Simulation summary

At the r²SCAN+rVV10 level, a surface Al atom (bonded to 3 N, and to Cl of the adsorbate; 0.1 Å below the adsorbate-free surface's top heavy atom) beside reacted SiH2Cl2 (split into ClH2Si (on Al and N) and Cl (on Al)) on bare AlN(10-10) (coverage 1.08 per nm²) (remark: other products may be lower) shows a shortest bond length Al-N of 1.77 Å, a longest bond length Al-N of 1.88 Å and a bond length Al-Cl (to the adsorbate) of 2.28 Å.